* Sn2LaKSe6 (space group P4/mmm, no. 123): DFT-PBE electronic DOS in a window of about ±0.2 eV centered on the Fermi energy 0.292 states/eV per atom
* PtIrO4 (space group P-3m1, no. 164), +1.6% biaxial (0001) strain at constant perpendicular cell length: DFT (LDA) electronic DOS in a window of about ±0.2 eV centered on the Fermi energy 0.461 states/eV per atom
* Co3Ir3MoTi (space group P-4m2, no. 115), +2% biaxial strain parallel to (001): PW91 electronic DOS in a window of about ±0.2 eV centered on the Fermi energy 0.717 states/eV per atom
* Si7C (space group P-43m), +2% uniaxial strain along [001]: DFT-PBE electronic DOS in a window of about ±0.2 eV centered on the Fermi energy 0.051 states/eV per atom, E(ε) − E(0) 3.073 meV/atom, σ_uniaxial (tensile > 0) 2.888 GPa
* Zr5C2N3 (space group C2/m, no. 12): DFT-PBE electronic DOS in a window of about ±0.2 eV centered on the Fermi energy 0.280 states/eV per atom
* SnHfSe2Te2, ultrathin sheet, under an in-plane biaxial strain of -3%: DFT (LDA) electronic DOS in a window of about ±0.2 eV centered on the Fermi energy 0.260 states/eV per atom
* WZrSnSe6 (space group P3m1, no. 156): DFT-PBE electronic DOS in a window of about ±0.2 eV centered on the Fermi energy 0.239 states/eV per atom
* Ir3Cd3AlAs (space group Pmm2): DFT-PBE electronic DOS in a window of about ±0.2 eV centered on the Fermi energy 0.522 states/eV per atom
* TaRuIrCo (space group Pmmm), +2.4% uniaxial strain along [010]: vdW-DF-cx electronic DOS in a window of about ±0.2 eV centered on the Fermi energy 0.891 states/eV per atom, ⟨vF⟩ 3.766 10⁵ m/s
* WNbTa2C4 (space group P-6m2, no. 187), -3% biaxial strain parallel to (0001): DFT-PBEsol electronic DOS in a window of about ±0.2 eV centered on the Fermi energy 0.617 states/eV per atom, E(ε) − E(0) 46.73 meV/atom, average of the two in-plane principal stresses (tension taken as positive) -23.46 GPa
* Sn8AuCo (space group C222, no. 21), keeping the PdAuSn8 lattice: DFT-PBEsol electronic DOS in a window of about ±0.2 eV centered on the Fermi energy 0.405 states/eV per atom
* SnGe3 (space group P-4m2, no. 115): r2SCAN+D3(BJ) electronic DOS in a window of about ±0.2 eV centered on the Fermi energy 0.026 states/eV per atom
* Al5Mg3 (space group P2/m, no. 10): optB88-vdW (remark: doubtful) electronic DOS in a window of about ±0.2 eV centered on the Fermi energy 0.383 states/eV per atom
* Sn2VS6 (space group P-3m1, no. 164), under 1 GPa pressure: DFT-r2SCAN (remark: doubtful: the average over energy may be far from the value at the Fermi level itself, and can even change the other way) electronic DOS in a window of about ±0.2 eV centered on the Fermi energy 0.280 states/eV per atom
* NiPtFeMn (space group P4mm, no. 99), -2.4% biaxial strain parallel to (110): DFT-PBEsol electronic DOS in a window of about ±0.2 eV centered on the Fermi energy 0.838 states/eV per atom, ⟨vF⟩ 3.186 10⁵ m/s, spin polarization P close to the Fermi level -35.33 %, largest local spin magnetic moment μ_spin 3.365 μB, average of the two in-plane principal stresses (tension taken as positive) -7.318 GPa
* TiReSe4 (space group P-6m2), at 0.5 GPa: PBE+D3(BJ) electronic DOS in a window of about ±0.2 eV centered on the Fermi energy 0.688 states/eV per atom, spin polarization P close to the Fermi level 23.66 %, largest local spin magnetic moment μ_spin 0.256 μB